1. Ag₃CoCl₂F₆ (P1̄, no. 2): r²SCAN+U shifted to the HSE06 gap refractive index at long wavelengths 2.48, electronic permittivity 6.30, refractive index at 589 nm 1.50, direct absorption at 589 nm 12 per μm
2. MgSiAs₂ (001) (I4̄2d)/AlInAs₂ (001) (P4̄m2) [zincblende (100)] interface, lattice match 2: r²SCAN+rVV10 (remark: not checked against measurements) valence offset (film less substrate) -0.17 eV, conduction offset (film less substrate) 0.14 eV
3. Sc₂Co₂In (Immm, no. 71): r²SCAN + spin-orbit coupling magnetic anisotropy constant 0.070 MJ/m³, magnetic anisotropy energy 0.019 meV per magnetic atom
4. ordered Ga₀.₅Al₀.₅P (R3m, no. 160), Al self-interstitial: r²SCAN with HSE06 band edges (remark: further charges may be stable) transition level above valence band (+3/+1) 0.75 eV, transition level below conduction band (+3/+1) 1.51 eV